When an ultrathin sheet of HfPtSe3Te (Pm) (1 ML) is calculated with DFT (PBEsol) (remark: doubtful), the average DOS within approximately ±0.2 eV of the Fermi level is 0.160 states/eV per atom.